Computed values

- cubic Cs$_{2}$InCrF$_{6}$ (Fm$\bar{3}$m, #225): r²SCAN+U V$_{zz}$ at the Cs nucleus 0.00 ×10²¹ V/m², V$_{zz}$ at the In nucleus -0.009 ×10²¹ V/m², EFG asymmetry (In) 0.00, magnitude of the In quadrupole coupling constant 0.164 MHz, highest NQR transition frequency for In 0.027 MHz, V$_{zz}$ at the Cr nucleus 0.00 ×10²¹ V/m²
- tetragonal Rb$_{2}$MgGeTe$_{4}$ (I$\bar{4}$2m, #121): r²SCAN+rVV10 V$_{zz}$ at the Te nucleus 54.9 ×10²¹ V/m², EFG asymmetry (Te) 0.29